r2SCAN+rVV10 predicts that KCaSbCl6 (P312, no. 149) has a me* in the ab plane of 1.7 m₀ and an electron m* (∥ c) of 1.1 m₀.
r2SCAN+U predicts that the cerium uranium oxide CeUO4 (R-3m, no. 166) has a me* in the ab plane of 2.7 m₀ and an electron m* (∥ c) of 3.9 m₀.
r2SCAN+rVV10 predicts that LuH2Br (R-3m) has a me* in the ab plane of 0.78 m₀ and an electron m* (∥ c) of 0.93 m₀.
DFT-r2SCAN gives Li7OF5 (Cmcm, no. 63) an effective electron mass in the b direction of 0.77 m₀, an a-axis electron effective mass of 1.0 m₀ and an electron m* (∥ c) of 1.5 m₀.